DFT results

With DFT-r2SCAN, we obtain for an In atom (neighbours O at 2.05, 2.10 and 2.18 Å; H at 1.70 Å; nearest metal Zn at 2.99 Å; 1.7 Å from the defect) at an O vacancy holding two H (charge 0; as two H on metals; the missing O was bonded to 2 In and 1 Ga; nearest metals Ga at 1.9 Å, In at 2.3 Å, In at 2.3 Å, In at 3.5 Å and Zn at 4.0 Å) in amorphous InGaZnO4 with a low mass density of 4.75 g cm⁻³ (remark: not checked against measurements; a learned potential made the glass; with the core hole its sign may differ) an initial-state ΔBE(In 1s) vs. the In mean in the defect-free film of 0.09 eV and an initial-state chemical shift of the In 1s XPS binding energy from the same atom's defect-free value of 0.00 eV.